compound, space group, functional, remark, formation energy [eV per atom], measured
monoclinic Br2HgI2Ti2, C2/m, PET-OMAD-S (machine-learned potential), -, -0.91, -
tetragonal AlKO4Zn2, I-42m, DFT-LDA, -, -2.16, -
MgO, P63/m, DFT-LDA, doubtful: it includes the strain energy of another functional's geometry, -2.83, "MgO (Fm-3m): formation enthalpy = -601.7 kJ/mol, or -3.1181 eV/atom (298.15 K, coarse-grained)"
monoclinic BaPbS2, Pm, AM05, -, -1.28, -
cubic AlHfLiPd, F-43m, DFT (PBEsol), -, -0.63, -
orthorhombic Ag2CuIn, Imm2, r2SCAN meta-GGA, -, 0.03, -
NiIn4, Pm-3m, r2SCAN meta-GGA, -, -0.02, -
hexagonal HfNScSn, P-6m2, BEEF-vdW, -, -1.13, -
trigonal AlAsGa2N2, P3m1, DFT (PBEsol), -, -0.38, -
hexagonal Ag2Ni3Y, P6/mmm, r2SCAN meta-GGA, -, -0.05, -
monoclinic Mg5NbO6, C2/m, DFT (PBEsol), "doubtful: a missing or small moment may come from starting with too little spin, or none", -2.33, -
TiNb2Co6Ga3, Immm, r²SCAN+rVV10, doubtful: it includes the strain energy of another functional's geometry, -0.42, -
trigonal Lu2S2Te, P-3m1, optB88-vdW, -, -1.96, -
CaLa2Zn3, P4/mmm, BEEF-vdW, -, -0.33, -
TiGaSi, Cmcm, DFT-LDA, doubtful: it includes the strain energy of another functional's geometry, -0.58, -
monoclinic ordered Y3Al0.5Ga0.5Se2, C2/m, PET-MAD-S 1.6 (machine-learned potential), -, -1.60, -
tetragonal ordered SrSe0.5Te0.5, P4/mmm, DFT (PBEsol), -, -1.87, -
orthorhombic magnesium metatitanate, Cmc21, r²SCAN+D3(BJ), -, -3.19, "MgTiO3 (geikielite, rhombohedral, R-3): formation enthalpy = -1573 kJ/mol (298 K)"
Mo2VSi3, Amm2, RPA@r²SCAN, -, -0.20, -
cubic CoCrFeSn, F-43m, PET-OMat-S (machine-learned potential), -, 0.16, -
triclinic Cl3FRbSb, P1, HSE06 hybrid DFT, -, -1.65, -
V5RhSi2, P-4m2, MACE-MPA-0 (machine-learned potential), -, -0.52, -
orthorhombic Naples yellow, Imma, HSE06 hybrid DFT, -, -1.32, -
YCu2Ga2, I4/mmm, WC, -, -0.44, -
Ga2Al3As4N, R3m, DFT-LDA, doubtful: it includes the strain energy of another functional's geometry, -0.39, -
trigonal Al3NiRh2, P-3m1, DFT (PBEsol), -, -0.90, -
cubic RhSn, P213, r2SCAN meta-GGA, -, -0.46, -
triclinic ordered BeZn1.5Cd0.5SeSTe, P1, PET-MAD-S 1.6+D3(BJ) (machine-learned potential), -, -0.76, -
tetragonal ClKLi2Se, I4mm, LAK, -, -1.68, -
cubic CdF6Rb2, Fm-3m, rSCAN, doubtful: it includes the strain energy of another functional's geometry, -2.08, -
rhombohedral IrNaS2, R-3m, PET-MAD-S 1.6+D3(BJ) (machine-learned potential), -, -0.92, -
rhombohedral F6HfMg, R-3, DFT-LDA, doubtful: it includes the strain energy of another functional's geometry, -3.97, -